Calculated properties

- Ru at the interface of a Σ13 (320)[001] symmetric tilt bicrystal of fcc Cu, substituting for Cu, 1.45 solute atoms per nm²: r²SCAN nearest-neighbor Ru-Cu distance (shortest) 2.66 Å, net Bader charge of the Ru solute atom -0.14 e, additional expansion perpendicular to the boundary plane vs. the clean boundary 0.00 Å